Computed values

Crystal, Space group, Method, Result
LaNi₂Ge, P6₃/mmc, r2SCAN, volume per atom 18.1 Å³/atom
Sr2MgTeO6, I4/m, HSE06, "computed smallest direct band-gap energy Eg,dir 4.58 eV"
NaGdSiS₄, P2₁, HSE06, "computed smallest direct band-gap energy Eg,dir 3.90 eV; ρ 3.43 g/cm3"
LiAg3Bi2O6, P6322, DD-r2SCANH with spin-orbit coupling, offset of the lowest direct gap above the band gap computed with DD-r²SCANH 0.07 eV